Formula	Space group	Case	Theory	Remark	Result
W(110) with 3.5 I per nm² on its terrace	-	etch step *WI3 + *I → WI4(g) (the W is an adatom, and takes I from the terrace), 1.13 nm² cell	RPBE//r2SCAN+rVV10	not checked against measurements; other bonds change too	E_rxn to the adsorbed product state 0.21 eV
the gas-phase dissociative ionization e⁻ + SiHEt2 → SiEt2⁺ + H + 2 e⁻	-	-	r2SCAN-D4//ωB97X-D3(BJ)	not checked against measurements	E_th (thermochemical, 0 K) 10.25 eV
C10H15N2O8⁻ anion in water	-	singlet, protonated at amine N ×2 and carboxyl O; ligand, in any protonation state: ethylenediaminetetraacetate	ωB97M-V/SMD//B3LYP-D4 with 12 explicit outer waters	-	average combined charge of the outer solvating waters in the intrinsic atomic orbital scheme -0.44 e
β-Si3N4(0001) with 6.0 NH2 and 6.0 NH per nm²	-	surface N atom (bonded to 2 H and 2 Si; donating 2 H bonds to N; 1.4 Å below the adsorbate-free surface's top heavy atom) beside the adsorbed product of the step N-WF5* + NH3 → N-WF4(NH2)* + HF (earlier: WF6 binds at N-H and loses F as HF), coverage 0.67 per nm²	r2SCAN ΔSCF on r2SCAN+rVV10 geometries	its lab check passed, but had no case like this; the product may have lower forms	N 1s binding energy (referenced to the vacuum level of the adsorbate-free surface, calibrated to one measured line) 403.10 eV; N 1s relative binding energy (substrate line set to zero) 2.68 eV; initial-state N 1s chemical shift referenced to the substrate signal 2.15 eV; final-state component of the N 1s CLS (referenced to the substrate line) 0.53 eV
gas-phase reaction BMe2(NEt2) → BMe2(NHEt) + C2H4	-	-	transition-state theory on r2SCAN-D4//PBE0-D3(BJ)	not checked against measurements	log10 of the high-pressure-limit unimolecular rate constant k∞ in s⁻¹ at 200 °C -23.4; log10 of the high-pressure-limit unimolecular rate constant k∞ in s⁻¹ at 300 °C -16.9; log10 of the high-pressure-limit unimolecular rate constant k∞ in s⁻¹ at 400 °C -12.3
gas-phase dissociation ZrF(NMe2)2 → ZrF(NMe2) + NMe2	-	-	ωB97M-V//ωB97X-D3(BJ)	not checked against measurements; a ground state's spin is unsure	energy required to break the bond at T = 0 K 4.07 eV
hydroxylated α-Al2O3(0001) termination with 15.3 μ-OH/nm²	-	C atom (bonded to 3 H and C; one of 8 alike) of intact adsorbed Ti(OiPr)4, areal coverage of 0.73 per square nanometer	r2SCAN on r2SCAN+rVV10 geometries	-	C Bader charge (ground state) 0.03 e; Bader charge on C in the core-hole state, including the charge of the hole -1.09 e; ΔN_Bader of the adsorbate (core-hole state minus ground state, overestimates charge transfer) 0.08; CLS_max − CLS_min for C 1s over like atoms (initial state) 0.53 eV
SiO2 glass	-	one Xe atom, at the bottleneck of one simulation cell, within a ring of 7 Si and 7 O, centered 2.07 Å from the nearest atom of the unperturbed glass, shortest contact Xe···O 2.79 Å	PBE0-D3(BJ) on r2SCAN+rVV10 geometries	not checked against measurements; a learned potential made the glass	permeation barrier (highest point on the lowest-barrier path through the glass, relative to the free gas) 2.66 eV; E_a for diffusion (highest transition state on the easiest route through the glass vs. the most stable site) 2.85 eV
single Al adatom at a close-packed step on the Mo(110) surface	-	-	transition-state theory on RPBE with r2SCAN+rVV10's prefactor	the same calculation in r2SCAN+rVV10 missed its lab check on barriers	hopping rate per path for step descent at 25 °C 0.0069 s⁻¹; hopping rate per path for step descent at 100 °C 6.9 s⁻¹; hopping rate per path for step descent at 250 °C 18000 s⁻¹; hopping rate per path for step descent at 400 °C 1.5e+06 s⁻¹
interstitial H near the interface of amorphous HfO2 on amorphous In2O3	-	3.0 Å into the amorphous HfO2 from interface 2, bonded to 1 O at charge +1, bonded to 3 Hf at charge -1, Fermi level at the VBM of amorphous In2O3, against H2 molecules	HISS	one site in one model; not converged with the cell's size; not checked against measurements	formation energy of the defect with charge q = -1 4.51 eV
reaction NbCp(CO)4* + H* → Nb(CO)4* + CpH* on Si-terminated NbSi2(10-12)	-	-	rev-vdW-DF2	this method puts whole depositions too far uphill; the surface itself rearranges	surface reaction energy ΔE, each adsorbate in its own cell -0.64 eV
the gas-phase dissociation IrO(OH)2⁺ → IrO(OH)⁺ + OH	-	-	ωB97M-V//ωB97X-D3(BJ)	not checked against measurements	ΔE_diss(0 K) 3.28 eV
neutral Xe atom interacting with a neutral Ir atom in vacuum	-	lowest state found, a positive value means Ir is the positive end of the dipole	scalar-relativistic r2SCAN	-	μ(R = 0.4 Å) -1.55 D; μ(R = 0.45 Å) -2.31 D; μ(R = 0.5 Å) -2.61 D; μ(R = 0.6 Å) -2.51 D; μ(R = 0.7 Å) -4.47 D; μ(R = 0.8 Å) -3.07 D
N in place of one Ru atom 4.2 Å below the Ru(0001) surface	-	N relaxes off the site	rev-vdW-DF2	this method missed its lab check on pure metals	substitution energy of N for Ru (N referenced to gas-phase NH3 minus 3/2 H2, Ru to solid Ru) 4.09 eV
amorphous SiO2 with a monoclinic HfO2(001) overlayer	-	model's 5 O atoms bonded to one Hf and one Si in the amorphous SiO2 in a stack	PBEsol on HSE06 geometries	atoms' shifts narrowly missed their lab check; one small model of the interface; includes this model's interface dipole	mean initial-state O 1s binding-energy shift (relative to the mean line inside the monoclinic HfO2) -0.75 eV; lowest initial-state O 1s binding-energy shift (relative to the mean line inside the monoclinic HfO2) -0.95 eV; highest initial-state O 1s binding-energy shift (relative to the mean line inside the monoclinic HfO2) -0.51 eV
HfSi	Pnma	Si vacancy	RPBE + dilute-defect thermodynamics	the same calculation in r2SCAN missed its lab check on diffusion in compounds	effective formation energy at 300 °C in the stoichiometric crystal 2.00 eV; effective defect formation energy E_f,eff from the local Arrhenius slope of concentration at 300 °C, off-stoichiometric with 0.2 at.% excess Hf 0.00 eV; effective defect formation energy E_f,eff from the local Arrhenius slope of concentration at 300 °C, off-stoichiometric with 0.2 at.% excess Si 3.45 eV